With HSE06, we obtain for As vacancy close to the In0.5Ga0.5As(110)/Al2O3 interface (interface 1, upper (110) surface of In0.5Ga0.5As adjoining Al2O3: site 5.0 Å within In0.5Ga0.5As, bonded to 2 Ga + 2 In) (remark: one site in one model; this method missed its lab check) an isotropic In-115 hyperfine coupling of the atom with the most spin (charge state -2) of 2451.0 MHz. Calculations on interstitial Cu in alpha-Al2O3 (R-3c) (net spin 0 μB at charge +1 and 1 μB at charge 0) with r²SCAN (remark: one charge is never the lowest (negative U); this method missed its lab check) yield a transition level above valence band (+1/0) of 6.81 eV and a transition level below conduction band (+1/0) of 0.34 eV. Calculations on the aqueous cleavage of the Si-H bond of Si(SiH3)3-H (a cluster model of silicon) by F⁻ (6 further explicit waters, etchant at 1 mol/L, an alternative to the lowest path found, direct path with no adduct) with ωB97M-V/C-PCM//B3LYP-D4 (remark: this method missed its lab check) yield a Gibbs energy barrier at 25 °C (largest rise from the reactants or any minimum reached first) of 130.3 kJ/mol. Calculations on H interstitial near the Si(001) interface with Si2N2O (1.3 Å into Si, measured from interface 2, 2 Si bonds (q = +1), 1 Si bonds (q = -1)) with TASK (remark: one site in one model; the same calculation in HSE06 missed its lab check) yield an effective correlation energy U (charge 0) of 0.01 eV.